Simulation summary

At the PET-MAD-S 1.6 (machine-learned potential) level, a sheet of Sn2Ge2TeSe3 (remark: doubtful: it relaxed to a cell whose proportions differ from the given one's by over 8%) shows a mixing energy relative to isostructural SnGeSe₂ and SnGeTe₂ sheets of 23.56 meV atom⁻¹.